Calculated properties

Task: estimate the r2SCAN meta-GGA result for CaIrO3-type Fe2O3 ((001) biaxial strain, ε∥ = -2.4%, ε⊥ = 0).
Answer: mean distance to the nearest neighbour 1.985 Å, shortest distance from Fe to its first shell of neighbours 1.979 Å and longest distance from Fe to its first shell of neighbours 2.563 Å

Q: What does HSE06+D3 give for CCl3F3Ge (space group #12) (in the CCl3F3Si lattice)?
A: The mean distance to the nearest neighbour is 1.711 Å and the mean distance from the Ge site to its 4 nearest neighbours is 2.081 Å.

Task: estimate the r2SCAN meta-GGA result for Cu3GaTe4 (space group #121) (in the Ag3GaTe4 lattice).
Answer: mean distance to the nearest neighbour 2.705 Å and mean distance from the Cu site to its 4 nearest neighbours 2.698 Å

Q: What does r2SCAN meta-GGA give for Ge2Si2C (space group Imm2) (-3.6% biaxial strain in the (100) plane, other dimensions held)?
A: The mean distance to the nearest neighbour is 2.118 Å, the shortest distance from Si to its first shell of neighbours is 1.997 Å and the longest distance from Si to its first shell of neighbours is 2.291 Å.